Calculated properties

Q: What does r²SCAN+rVV10 give for monoclinic MnSnS$_{4}$ [P2/m, no. 10] (ferromagnetic (001) planes stacked antiferromagnetically)?
A: The net spin moment is 0.00 μB per atom.

Q: What does r2SCAN give for monoclinic Ag$_{5}$Ga$_{3}$ [C2/m, no. 12]?
A: The heat of formation is 0.04 eV atom⁻¹.